formula & system & method & ground-state spin multiplicity \\
\hline
gaseous RuFCl2 & name: dichlorofluororuthenium & ωB97M-V//ωB97X-D3(BJ) & 4 \\